Calculated properties

When tetragonal LiCaPdF6 [P42nm] is calculated with r2SCAN, the mean Li Bader volume is 3.3 Å³, the mean Ca Bader volume is 11.7 Å³, the mean Pd Bader volume is 12.4 Å³ and the mean F Bader volume is 15.0 Å³. We ran r2SCAN+U on rhombohedral TlCeIn2Cl6 [R3] and found that its m_e* (DOS) is 37 mₑ, its N_c at 300 K is 5.5e+21 cm^-3, its separation between the lowest conduction band and the next one of the same spin is 0.00 eV, its energy of the opposite-spin conduction band minimum above the CBM is 0.78 eV, its m_dh* is 20 mₑ and its effective density of states in the valence band at 300 K is 2.3e+21 cm^-3. When triclinic YPTeS3 [P-1] is calculated with r2SCAN+rVV10, the mean Y Bader volume is 14.9 Å³, the mean P Bader volume is 12.9 Å³, the mean Te Bader volume is 42.8 Å³ and the mean S Bader volume is 29.2 Å³. We ran r2SCAN on cubic Zr3AlC [Pm-3m] and found that its modulus of rigidity (G) is 85.0 GPa, its Young's modulus is 213 GPa, its ν is 0.25, its calculated density is 5.63 g/cm^3, its bulk modulus −V(∂P/∂V) is 142 GPa and its elastic anisotropy (universal index) is 0.22. When tetragonal SrMnC [P4/nmm] is calculated with r2SCAN+rVV10, the number of electrons outside the atoms per formula unit is 0.10. When monoclinic Rb3TlV2Cl9 [C2/m] is calculated with HSE06, the calculated bandgap is 0.59 eV. When tetragonal YCo4 [I4/mmm] is calculated with r2SCAN, the bulk elastic modulus is 134 GPa. We ran r2SCAN on orthorhombic Ti2Ni3Ir3 [Pmmm] and found that its total magnetic moment per atom is 0.11 μB per atom.